Calculated properties

At the HISS level, Cl_i in a melt-quenched a-InGaZnO4 model, dT/dt = -270 K/ps during the quench (mean over sites) (remark: a learned potential made the glass; not checked against measurements; a lower hop is often missed; one hop doesn't show how mobile it is) shows a lowest single-hop migration barrier of Cl, charge -1 of 1.06 eV.